Calculated properties

formula & symmetry & functional & result \\
\hline
V$_3$CuO$_8$ & P$\bar{1}$, no. 2 & r²SCAN & per-axis rms displacement of Cu atoms from equilibrium at 298 K 0.094 Å; per-axis rms displacement of V atoms from equilibrium at 298 K 0.079 Å; per-axis rms displacement of O atoms from equilibrium at 298 K 0.099 Å \\
BaCo$_2$P$_2$O$_8$ & R$\bar{3}$, no. 148 & r2SCAN+U & per-axis rms displacement of Ba atoms from equilibrium at 298 K 0.097 Å; per-axis rms displacement of Co atoms from equilibrium at 298 K 0.077 Å; per-axis rms displacement of P atoms from equilibrium at 298 K 0.068 Å; per-axis rms displacement of O atoms from equilibrium at 298 K 0.088 Å \\
Fe$_2$MgCu$_3$O$_8$ & R$\bar{3}$m, no. 166 & r2SCAN+U & per-axis rms displacement of Cu atoms from equilibrium at 298 K 0.065 Å; per-axis rms displacement of Mg atoms from equilibrium at 298 K 0.072 Å; per-axis rms displacement of Fe atoms from equilibrium at 298 K 0.067 Å; per-axis rms displacement of O atoms from equilibrium at 298 K 0.080 Å \\
thallium gallium telluride & I4/mcm, no. 140 & r2SCAN+rVV10 & per-axis rms displacement of Tl atoms from equilibrium at 298 K 0.203 Å; per-axis rms displacement of Ga atoms from equilibrium at 298 K 0.129 Å; per-axis rms displacement of Te atoms from equilibrium at 298 K 0.125 Å \\
popovite (Cu$_5$O$_{10}$As$_2$) & - & r²SCAN & per-axis rms displacement of Cu atoms from equilibrium at 298 K 0.099 Å; per-axis rms displacement of As atoms from equilibrium at 298 K 0.075 Å; per-axis rms displacement of O atoms from equilibrium at 298 K 0.098 Å \\
Al$_9$Mn$_3$Si & P6$_3$/mmc, no. 194 & r²SCAN & per-axis rms displacement of Mn atoms from equilibrium at 298 K 0.061 Å; per-axis rms displacement of Al atoms from equilibrium at 298 K 0.078 Å; per-axis rms displacement of Si atoms from equilibrium at 298 K 0.069 Å \\
CrMn$_5$O$_8$ & C2/m, no. 12 & r2SCAN+U & per-axis rms displacement of Mn atoms from equilibrium at 298 K 0.072 Å; per-axis rms displacement of Cr atoms from equilibrium at 298 K 0.064 Å; per-axis rms displacement of O atoms from equilibrium at 298 K 0.077 Å \\
Y$_4$CaSi$_3$O$_{13}$ & P6$_3$, no. 173 & r²SCAN & per-axis rms displacement of Ca atoms from equilibrium at 298 K 0.089 Å; per-axis rms displacement of Y atoms from equilibrium at 298 K 0.071 Å; per-axis rms displacement of Si atoms from equilibrium at 298 K 0.064 Å; per-axis rms displacement of O atoms from equilibrium at 298 K 0.093 Å \\